Computed values

Formula; Symmetry; System; Functional; Remark; Impurity solution energy relative to its pure element [eV]
La3Ni13B2; P6/mmm; isolated Al solute atom; r²SCAN; "it replaces Ni; with a chemical potential of -0.13 eV for the replaced atom"; -1.21
Ce3In; Pm-3m; isolated Mn solute atom; r²SCAN; "it replaces In; with a chemical potential of -1.36 eV for the replaced atom"; 0.45